Simulation summary

[DFT (LDA)] BiC₂LiZr₄ (#187): DOS near EF (about ±0.2 eV) = 0.569 states/eV per atom
[DFT-r2SCAN] hafnium indium telluride Hf₂InTe₄ (#10), uniaxial strain ∥ [010]: +1%: DOS near EF (about ±0.2 eV) = 0.399 states/eV per atom, E_strained − E_unstrained = 0.694 meV per atom, uniaxial stress σ (positive in tension) = 0.611 GPa
[TM] CNNbZr (#51), (001)-plane biaxial strain: +1%: DOS near EF (about ±0.2 eV) = 0.255 states/eV per atom, E_strained − E_unstrained = 4.362 meV per atom, average in-plane stress (tensile positive) = 6.014 GPa
[DFT-r2SCAN] intermetallic FeCoGa (#194): DOS near EF (about ±0.2 eV) = 0.652 states/eV per atom, spin polarisation in the vicinity of the Fermi level = -45.69 %, maximum site-projected spin moment = 2.837 Bohr magnetons
[AM05] YCuGa (C2/m), on the lattice of YAgGa: DOS near EF (about ±0.2 eV) = 0.556 states/eV per atom
[r2SCAN+rVV10] intermetallic CeNiHg (#189): DOS near EF (about ±0.2 eV) = 1.322 states/eV per atom
[MS1] MoN (Pm-3m): DOS near EF (about ±0.2 eV) = 0.365 states/eV per atom, total energy with respect to the P63/mmc structure = 30.27 meV per atom
[LAK] CCr₂Ga MAX phase (#194), +3% strain along the [0001] axis, no transverse cell relaxation: DOS near EF (about ±0.2 eV) = 0.653 states/eV per atom